DFT results

Q: What does SG4 give for Ag2CdGeS4 in Pna2_1 (remark: doubtful: it includes the strain energy of another functional's geometry)?
A: The formation energy is -0.29 eV/atom.

Q: What does r2SCAN give for Mg2MnCdS2Te2 in Cm?
A: The formation energy is -1.03 eV/atom.